Calculated properties

compound	space group	functional	result
Ga4Se3S	P-6m2	PET-MAD-S 1.6+D3(BJ) (machine-learned potential)	shear modulus (Hill average) 21.28 GPa; Young's modulus (Hill average) 53.29 GPa; highest zone-centre vibration of the computed cell 339.6 cm⁻¹; energy relative to the P3m1 order with 17% unlike pairs -0.250 meV/atom
magnesium germanium nitride (MgGeN2)	R3m	PBEsol	shear modulus (Hill average) 70.08 GPa; Young's modulus (Hill average) 180.1 GPa; elastic constant C11 261.1 GPa; elastic constant C12 94.09 GPa; elastic constant C13 60.00 GPa